When the (11-20) surface of GePtZr [P6_3mc] (film thickness 4.3 Å) is calculated with r2SCAN+SOC, the E_vac − EF is 4.5 eV.
We ran GGA-PBEsol on Sb substituting for Se in stannite Cu2ZnGeSe4 [I-42m] (1 in 16) (remark: doubtful) and found that its ΔE_sub is 1.2 eV.
We ran GGA-PBEsol on the (11-20) surface of HgSnYb [P6_3mc] (film thickness 9.6 Å) and found that its surface formation energy is 0.9 J/m2.
We ran BEEF-vdW on C_i⁰ in AgCu7 [Cmmm] (32 atoms/cell) and found that its near-Fermi-level density of states (DOS, window half-width ≈ 0.4 eV) is 0.295 states/eV per atom.